DFT results

formula; system; method; remark; result
gaseous CH3NCCH2; 10 Pa in 100 Pa of N2; unimolecular rate theory on PBE0-D3(BJ); "the same calculation in ωB97M-V missed its lab check on main-group rates; faster routes may be missing"; "log10 of an upper bound on the total one-step unimolecular decomposition rate in s⁻¹ (100 °C) -14.7; log10 of an upper bound on the total one-step unimolecular decomposition rate in s⁻¹ (200 °C) -8.4; log10 of an upper bound on the total one-step unimolecular decomposition rate in s⁻¹ (300 °C) -4.4; log10 of an upper bound on the total one-step unimolecular decomposition rate in s⁻¹ (400 °C) -1.7; temperature at which an upper bound on the total one-step unimolecular decomposition rate reaches 0.01 s⁻¹ 385 °C"
gaseous BH2OC(CH3)(CHC(CH3)(O)); 10 Pa in 100 Pa of N2; unimolecular rate theory on r2SCAN-D4//PBE0-D3(BJ); "the same calculation in ωB97M-V missed its lab check on main-group rates; faster routes may be missing"; "log10 of an upper bound on the total one-step unimolecular decomposition rate in s⁻¹ (100 °C) -16.5; log10 of an upper bound on the total one-step unimolecular decomposition rate in s⁻¹ (200 °C) -9.5; log10 of an upper bound on the total one-step unimolecular decomposition rate in s⁻¹ (300 °C) -4.9; log10 of an upper bound on the total one-step unimolecular decomposition rate in s⁻¹ (400 °C) -1.7; temperature at which an upper bound on the total one-step unimolecular decomposition rate reaches 0.01 s⁻¹ 390 °C"
gaseous CH2C(OH)CHCO; 10 Pa in 100 Pa of N2; unimolecular rate theory on ωB97M-V//PBE0-D3(BJ); "this method missed its lab check on main-group rates; faster routes may be missing; the fastest channel needs a change of spin, so may be far slower; a species has a lower, rearranged form"; "log10 of an upper bound on the total one-step unimolecular decomposition rate in s⁻¹ (100 °C) -21.9; log10 of an upper bound on the total one-step unimolecular decomposition rate in s⁻¹ (200 °C) -13.3; log10 of an upper bound on the total one-step unimolecular decomposition rate in s⁻¹ (300 °C) -7.8; log10 of an upper bound on the total one-step unimolecular decomposition rate in s⁻¹ (400 °C) -4.0; temperature at which an upper bound on the total one-step unimolecular decomposition rate reaches 0.01 s⁻¹ 475 °C"
gaseous AlBrCl2; 10 Pa in 100 Pa of N2; unimolecular rate theory on ωB97M-V//PBE0-D3(BJ); this method missed its lab check on main-group rates; "log10 of an upper bound on the total one-step unimolecular decomposition rate in s⁻¹ (100 °C) -43.0; log10 of an upper bound on the total one-step unimolecular decomposition rate in s⁻¹ (200 °C) -31.2; log10 of an upper bound on the total one-step unimolecular decomposition rate in s⁻¹ (300 °C) -23.6; log10 of an upper bound on the total one-step unimolecular decomposition rate in s⁻¹ (400 °C) -18.4"
gaseous WCl3; 10 Pa in 100 Pa of N2; unimolecular rate theory on ωB97M-V//PBE0-D3(BJ); "this method missed its lab check on main-group rates; a ground state's spin is unsure"; "log10 of an upper bound on the total one-step unimolecular decomposition rate in s⁻¹ (100 °C) -45.4; log10 of an upper bound on the total one-step unimolecular decomposition rate in s⁻¹ (200 °C) -33.1; log10 of an upper bound on the total one-step unimolecular decomposition rate in s⁻¹ (300 °C) -25.2; log10 of an upper bound on the total one-step unimolecular decomposition rate in s⁻¹ (400 °C) -19.7"
gaseous Al(Me-amd)(CH3)2; 10 Pa in 100 Pa of N2, Me-amd: N,N'-dimethylacetamidinate; unimolecular rate theory on ωB97M(2)//PBE0-D3(BJ); the same calculation in ωB97M-V missed its lab check on main-group rates; "log10 of an upper bound on the total one-step unimolecular decomposition rate in s⁻¹ (100 °C) -22.3; log10 of an upper bound on the total one-step unimolecular decomposition rate in s⁻¹ (200 °C) -14.5; log10 of an upper bound on the total one-step unimolecular decomposition rate in s⁻¹ (300 °C) -8.9; log10 of an upper bound on the total one-step unimolecular decomposition rate in s⁻¹ (400 °C) -4.7; temperature at which an upper bound on the total one-step unimolecular decomposition rate reaches 0.01 s⁻¹ 485 °C"
gaseous SiCl3F; 10 Pa in 100 Pa of N2; unimolecular rate theory on ωB97M(2)//PBE0-D3(BJ); the same calculation in ωB97M-V missed its lab check on main-group rates; "log10 of an upper bound on the total one-step unimolecular decomposition rate in s⁻¹ (100 °C) -48.4; log10 of an upper bound on the total one-step unimolecular decomposition rate in s⁻¹ (200 °C) -34.8; log10 of an upper bound on the total one-step unimolecular decomposition rate in s⁻¹ (300 °C) -26.1; log10 of an upper bound on the total one-step unimolecular decomposition rate in s⁻¹ (400 °C) -20.1"
gaseous CH3NHCN; 10 Pa in 100 Pa of N2; unimolecular rate theory on r2SCAN-D4//PBE0-D3(BJ); "the same calculation in ωB97M-V missed its lab check on main-group rates; faster routes may be missing"; "log10 of an upper bound on the total one-step unimolecular decomposition rate in s⁻¹ (100 °C) -21.2; log10 of an upper bound on the total one-step unimolecular decomposition rate in s⁻¹ (200 °C) -13.5; log10 of an upper bound on the total one-step unimolecular decomposition rate in s⁻¹ (300 °C) -8.5; log10 of an upper bound on the total one-step unimolecular decomposition rate in s⁻¹ (400 °C) -5.2; temperature at which an upper bound on the total one-step unimolecular decomposition rate reaches 0.01 s⁻¹ 535 °C"
gaseous Co(CH2CHCH2)(CO)3; 10 Pa in 100 Pa of N2; unimolecular rate theory on ωB97M-V//PBE0-D3(BJ); this method missed its lab check on main-group rates; "log10 of an upper bound on the total one-step unimolecular decomposition rate in s⁻¹ (100 °C) 4.1; log10 of an upper bound on the total one-step unimolecular decomposition rate in s⁻¹ (200 °C) 5.6; log10 of an upper bound on the total one-step unimolecular decomposition rate in s⁻¹ (300 °C) 6.3; log10 of an upper bound on the total one-step unimolecular decomposition rate in s⁻¹ (400 °C) 6.6"
gaseous Al(CH3)2Br; 10 Pa in 100 Pa of N2; unimolecular rate theory on ωB97M(2)//PBE0-D3(BJ); the same calculation in ωB97M-V missed its lab check on main-group rates; "log10 of an upper bound on the total one-step unimolecular decomposition rate in s⁻¹ (100 °C) -31.0; log10 of an upper bound on the total one-step unimolecular decomposition rate in s⁻¹ (200 °C) -20.6; log10 of an upper bound on the total one-step unimolecular decomposition rate in s⁻¹ (300 °C) -13.9; log10 of an upper bound on the total one-step unimolecular decomposition rate in s⁻¹ (400 °C) -9.2; temperature at which an upper bound on the total one-step unimolecular decomposition rate reaches 0.01 s⁻¹ 645 °C"
gaseous cyclo[C(CH2CH3)CH2CH2CHCHCH]; 10 Pa in 100 Pa of N2; unimolecular rate theory on CCSD(T)//PBE0-D3(BJ); "the same calculation in ωB97M-V missed its lab check on main-group rates; faster routes may be missing"; "log10 of an upper bound on the total one-step unimolecular decomposition rate in s⁻¹ (100 °C) -21.2; log10 of an upper bound on the total one-step unimolecular decomposition rate in s⁻¹ (200 °C) -12.7; log10 of an upper bound on the total one-step unimolecular decomposition rate in s⁻¹ (300 °C) -7.1; log10 of an upper bound on the total one-step unimolecular decomposition rate in s⁻¹ (400 °C) -3.2; temperature at which an upper bound on the total one-step unimolecular decomposition rate reaches 0.01 s⁻¹ 440 °C"
gaseous MoI4; 10 Pa in 100 Pa of N2; unimolecular rate theory on ωB97M(2)//PBE0-D3(BJ); the same calculation in ωB97M-V missed its lab check on main-group rates; "log10 of an upper bound on the total one-step unimolecular decomposition rate in s⁻¹ (100 °C) -16.0; log10 of an upper bound on the total one-step unimolecular decomposition rate in s⁻¹ (200 °C) -9.8; log10 of an upper bound on the total one-step unimolecular decomposition rate in s⁻¹ (300 °C) -5.9; log10 of an upper bound on the total one-step unimolecular decomposition rate in s⁻¹ (400 °C) -3.2; temperature at which an upper bound on the total one-step unimolecular decomposition rate reaches 0.01 s⁻¹ 460 °C"
gaseous CH3CH2CH2CH3; 10 Pa in 100 Pa of N2; unimolecular rate theory on ωB97M(2)//PBE0-D3(BJ); "the same calculation in ωB97M-V missed its lab check on main-group rates; faster routes may be missing"; "log10 of an upper bound on the total one-step unimolecular decomposition rate in s⁻¹ (100 °C) -31.5; log10 of an upper bound on the total one-step unimolecular decomposition rate in s⁻¹ (200 °C) -20.5; log10 of an upper bound on the total one-step unimolecular decomposition rate in s⁻¹ (300 °C) -13.3; log10 of an upper bound on the total one-step unimolecular decomposition rate in s⁻¹ (400 °C) -8.2; temperature at which an upper bound on the total one-step unimolecular decomposition rate reaches 0.01 s⁻¹ 590 °C"
gaseous CO2; 10 Pa in 100 Pa of N2; unimolecular rate theory on CCSD(T)//PBE0-D3(BJ); "the same calculation in ωB97M-V missed its lab check on main-group rates; the fastest channel needs a change of spin, so may be far slower"; "log10 of an upper bound on the total one-step unimolecular decomposition rate in s⁻¹ (100 °C) -61.5; log10 of an upper bound on the total one-step unimolecular decomposition rate in s⁻¹ (200 °C) -46.3; log10 of an upper bound on the total one-step unimolecular decomposition rate in s⁻¹ (300 °C) -36.4; log10 of an upper bound on the total one-step unimolecular decomposition rate in s⁻¹ (400 °C) -29.5"
gaseous N2H4; 10 Pa in 100 Pa of N2; unimolecular rate theory on CCSD(T)//PBE0-D3(BJ); "the same calculation in ωB97M-V missed its lab check on main-group rates; faster routes may be missing"; "log10 of an upper bound on the total one-step unimolecular decomposition rate in s⁻¹ (100 °C) -23.2; log10 of an upper bound on the total one-step unimolecular decomposition rate in s⁻¹ (200 °C) -15.6; log10 of an upper bound on the total one-step unimolecular decomposition rate in s⁻¹ (300 °C) -10.7; log10 of an upper bound on the total one-step unimolecular decomposition rate in s⁻¹ (400 °C) -7.3; temperature at which an upper bound on the total one-step unimolecular decomposition rate reaches 0.01 s⁻¹ 660 °C"
gaseous SiBr2Cl2; 10 Pa in 100 Pa of N2; unimolecular rate theory on CCSD(T)//PBE0-D3(BJ); the same calculation in ωB97M-V missed its lab check on main-group rates; "log10 of an upper bound on the total one-step unimolecular decomposition rate in s⁻¹ (100 °C) -35.6; log10 of an upper bound on the total one-step unimolecular decomposition rate in s⁻¹ (200 °C) -24.8; log10 of an upper bound on the total one-step unimolecular decomposition rate in s⁻¹ (300 °C) -18.0; log10 of an upper bound on the total one-step unimolecular decomposition rate in s⁻¹ (400 °C) -13.3"
gaseous Pt(CH3)2(cod); 10 Pa in 100 Pa of N2, cod: 1,5-cyclooctadiene; unimolecular rate theory on ωB97M-V//PBE0-D3(BJ); "this method missed its lab check on main-group rates; faster routes may be missing"; "log10 of an upper bound on the total one-step unimolecular decomposition rate in s⁻¹ (100 °C) -12.1; log10 of an upper bound on the total one-step unimolecular decomposition rate in s⁻¹ (200 °C) -5.3; log10 of an upper bound on the total one-step unimolecular decomposition rate in s⁻¹ (300 °C) -0.9; log10 of an upper bound on the total one-step unimolecular decomposition rate in s⁻¹ (400 °C) 2.2; temperature at which an upper bound on the total one-step unimolecular decomposition rate reaches 0.01 s⁻¹ 270 °C"
gaseous cyclo[CH(SiCl3)CHCHCHCH]; 10 Pa in 100 Pa of N2; unimolecular rate theory on CCSD(T)//PBE0-D3(BJ); "the same calculation in ωB97M-V missed its lab check on main-group rates; faster routes may be missing"; "log10 of an upper bound on the total one-step unimolecular decomposition rate in s⁻¹ (100 °C) -24.9; log10 of an upper bound on the total one-step unimolecular decomposition rate in s⁻¹ (200 °C) -15.4; log10 of an upper bound on the total one-step unimolecular decomposition rate in s⁻¹ (300 °C) -9.3; log10 of an upper bound on the total one-step unimolecular decomposition rate in s⁻¹ (400 °C) -4.9; temperature at which an upper bound on the total one-step unimolecular decomposition rate reaches 0.01 s⁻¹ 490 °C"
gaseous PtCl2; 10 Pa in 100 Pa of N2; unimolecular rate theory on r2SCAN-D4//PBE0-D3(BJ); "the same calculation in ωB97M-V missed its lab check on main-group rates; spin-orbit coupling is treated only roughly; the program warned about an electronic state"; "log10 of an upper bound on the total one-step unimolecular decomposition rate in s⁻¹ (100 °C) -41.3; log10 of an upper bound on the total one-step unimolecular decomposition rate in s⁻¹ (200 °C) -30.3; log10 of an upper bound on the total one-step unimolecular decomposition rate in s⁻¹ (300 °C) -23.2; log10 of an upper bound on the total one-step unimolecular decomposition rate in s⁻¹ (400 °C) -18.3"
gaseous Al(CH3CH(CH2)CH3)2(CH2CHCH2); 10 Pa in 100 Pa of N2; unimolecular rate theory on r2SCAN-D4//PBE0-D3(BJ); the same calculation in ωB97M-V missed its lab check on main-group rates; "log10 of an upper bound on the total one-step unimolecular decomposition rate in s⁻¹ (100 °C) -1.3; log10 of an upper bound on the total one-step unimolecular decomposition rate in s⁻¹ (200 °C) 1.8; log10 of an upper bound on the total one-step unimolecular decomposition rate in s⁻¹ (300 °C) 3.8; log10 of an upper bound on the total one-step unimolecular decomposition rate in s⁻¹ (400 °C) 5.3; temperature at which an upper bound on the total one-step unimolecular decomposition rate reaches 0.01 s⁻¹ 80 °C"
gaseous Ni(CO)4; 10 Pa in 100 Pa of N2; unimolecular rate theory on ωB97M(2)//PBE0-D3(BJ); the same calculation in ωB97M-V missed its lab check on main-group rates; "log10 of an upper bound on the total one-step unimolecular decomposition rate in s⁻¹ (100 °C) -3.8; log10 of an upper bound on the total one-step unimolecular decomposition rate in s⁻¹ (200 °C) 0.3; log10 of an upper bound on the total one-step unimolecular decomposition rate in s⁻¹ (300 °C) 2.6; log10 of an upper bound on the total one-step unimolecular decomposition rate in s⁻¹ (400 °C) 3.9; temperature at which an upper bound on the total one-step unimolecular decomposition rate reaches 0.01 s⁻¹ 135 °C"
gaseous PtCl2(CO)2; 10 Pa in 100 Pa of N2; unimolecular rate theory on ωB97M-V//PBE0-D3(BJ); this method missed its lab check on main-group rates; "log10 of an upper bound on the total one-step unimolecular decomposition rate in s⁻¹ (100 °C) -5.8; log10 of an upper bound on the total one-step unimolecular decomposition rate in s⁻¹ (200 °C) -1.7; log10 of an upper bound on the total one-step unimolecular decomposition rate in s⁻¹ (300 °C) 0.8; log10 of an upper bound on the total one-step unimolecular decomposition rate in s⁻¹ (400 °C) 2.4; temperature at which an upper bound on the total one-step unimolecular decomposition rate reaches 0.01 s⁻¹ 190 °C"
gaseous Mo(PF3)6; 10 Pa in 100 Pa of N2; unimolecular rate theory on ωB97M-V//PBE0-D3(BJ); this method missed its lab check on main-group rates; "log10 of an upper bound on the total one-step unimolecular decomposition rate in s⁻¹ (100 °C) -4.4; log10 of an upper bound on the total one-step unimolecular decomposition rate in s⁻¹ (200 °C) 0.9; log10 of an upper bound on the total one-step unimolecular decomposition rate in s⁻¹ (300 °C) 4.4; log10 of an upper bound on the total one-step unimolecular decomposition rate in s⁻¹ (400 °C) 6.5; temperature at which an upper bound on the total one-step unimolecular decomposition rate reaches 0.01 s⁻¹ 140 °C"
gaseous MoO3; 10 Pa in 100 Pa of N2; unimolecular rate theory on r2SCAN-D4//PBE0-D3(BJ); the same calculation in ωB97M-V missed its lab check on main-group rates; "log10 of an upper bound on the total one-step unimolecular decomposition rate in s⁻¹ (100 °C) -68.6; log10 of an upper bound on the total one-step unimolecular decomposition rate in s⁻¹ (200 °C) -51.3; log10 of an upper bound on the total one-step unimolecular decomposition rate in s⁻¹ (300 °C) -40.1; log10 of an upper bound on the total one-step unimolecular decomposition rate in s⁻¹ (400 °C) -32.3"
gaseous MoHCp(CO)3; 10 Pa in 100 Pa of N2; unimolecular rate theory on ωB97M(2)//PBE0-D3(BJ); "the same calculation in ωB97M-V missed its lab check on main-group rates; a ground state's spin is unsure"; "log10 of an upper bound on the total one-step unimolecular decomposition rate in s⁻¹ (100 °C) -12.3; log10 of an upper bound on the total one-step unimolecular decomposition rate in s⁻¹ (200 °C) -6.0; log10 of an upper bound on the total one-step unimolecular decomposition rate in s⁻¹ (300 °C) -1.8; log10 of an upper bound on the total one-step unimolecular decomposition rate in s⁻¹ (400 °C) 1.1; temperature at which an upper bound on the total one-step unimolecular decomposition rate reaches 0.01 s⁻¹ 295 °C"
gaseous RuI3; 10 Pa in 100 Pa of N2; unimolecular rate theory on ωB97M-V//PBE0-D3(BJ); "this method missed its lab check on main-group rates; spin-orbit coupling is treated only roughly"; "log10 of an upper bound on the total one-step unimolecular decomposition rate in s⁻¹ (100 °C) -5.8; log10 of an upper bound on the total one-step unimolecular decomposition rate in s⁻¹ (200 °C) -2.4; log10 of an upper bound on the total one-step unimolecular decomposition rate in s⁻¹ (300 °C) -0.2; log10 of an upper bound on the total one-step unimolecular decomposition rate in s⁻¹ (400 °C) 1.2; temperature at which an upper bound on the total one-step unimolecular decomposition rate reaches 0.01 s⁻¹ 215 °C"
gaseous NbH3Cp2; 10 Pa in 100 Pa of N2; unimolecular rate theory on r2SCAN-D4//PBE0-D3(BJ); "the same calculation in ωB97M-V missed its lab check on main-group rates; the fastest channel needs a change of spin, so may be far slower"; "log10 of an upper bound on the total one-step unimolecular decomposition rate in s⁻¹ (100 °C) 4.5; log10 of an upper bound on the total one-step unimolecular decomposition rate in s⁻¹ (200 °C) 5.9; log10 of an upper bound on the total one-step unimolecular decomposition rate in s⁻¹ (300 °C) 6.5; log10 of an upper bound on the total one-step unimolecular decomposition rate in s⁻¹ (400 °C) 6.7"
gaseous TaCl4; 10 Pa in 100 Pa of N2; unimolecular rate theory on ωB97M(2)//PBE0-D3(BJ); "the same calculation in ωB97M-V missed its lab check on main-group rates; a ground state's spin is unsure"; "log10 of an upper bound on the total one-step unimolecular decomposition rate in s⁻¹ (100 °C) -42.3; log10 of an upper bound on the total one-step unimolecular decomposition rate in s⁻¹ (200 °C) -30.0; log10 of an upper bound on the total one-step unimolecular decomposition rate in s⁻¹ (300 °C) -22.0; log10 of an upper bound on the total one-step unimolecular decomposition rate in s⁻¹ (400 °C) -16.4"
gaseous CH3NCNCH3; 10 Pa in 100 Pa of N2; unimolecular rate theory on ωB97M(2)//PBE0-D3(BJ); "the same calculation in ωB97M-V missed its lab check on main-group rates; faster routes may be missing"; "log10 of an upper bound on the total one-step unimolecular decomposition rate in s⁻¹ (100 °C) -23.0; log10 of an upper bound on the total one-step unimolecular decomposition rate in s⁻¹ (200 °C) -14.2; log10 of an upper bound on the total one-step unimolecular decomposition rate in s⁻¹ (300 °C) -8.5; log10 of an upper bound on the total one-step unimolecular decomposition rate in s⁻¹ (400 °C) -4.6; temperature at which an upper bound on the total one-step unimolecular decomposition rate reaches 0.01 s⁻¹ 490 °C"
gaseous CH3CH(CH3)CHC(CH3)CH3; 10 Pa in 100 Pa of N2; unimolecular rate theory on r2SCAN-D4//PBE0-D3(BJ); "the same calculation in ωB97M-V missed its lab check on main-group rates; faster routes may be missing"; "log10 of an upper bound on the total one-step unimolecular decomposition rate in s⁻¹ (100 °C) -16.6; log10 of an upper bound on the total one-step unimolecular decomposition rate in s⁻¹ (200 °C) -9.0; log10 of an upper bound on the total one-step unimolecular decomposition rate in s⁻¹ (300 °C) -4.0; log10 of an upper bound on the total one-step unimolecular decomposition rate in s⁻¹ (400 °C) -0.5; temperature at which an upper bound on the total one-step unimolecular decomposition rate reaches 0.01 s⁻¹ 355 °C"
gaseous NiF2; 10 Pa in 100 Pa of N2; unimolecular rate theory on ωB97M-V//PBE0-D3(BJ); "this method missed its lab check on main-group rates; the program warned about an electronic state"; "log10 of an upper bound on the total one-step unimolecular decomposition rate in s⁻¹ (100 °C) -55.8; log10 of an upper bound on the total one-step unimolecular decomposition rate in s⁻¹ (200 °C) -41.7; log10 of an upper bound on the total one-step unimolecular decomposition rate in s⁻¹ (300 °C) -32.6; log10 of an upper bound on the total one-step unimolecular decomposition rate in s⁻¹ (400 °C) -26.2"
gaseous Al(CH3)2I; 10 Pa in 100 Pa of N2; unimolecular rate theory on PBE0-D3(BJ); the same calculation in ωB97M-V missed its lab check on main-group rates; "log10 of an upper bound on the total one-step unimolecular decomposition rate in s⁻¹ (100 °C) -27.6; log10 of an upper bound on the total one-step unimolecular decomposition rate in s⁻¹ (200 °C) -17.9; log10 of an upper bound on the total one-step unimolecular decomposition rate in s⁻¹ (300 °C) -11.6; log10 of an upper bound on the total one-step unimolecular decomposition rate in s⁻¹ (400 °C) -7.2; temperature at which an upper bound on the total one-step unimolecular decomposition rate reaches 0.01 s⁻¹ 580 °C"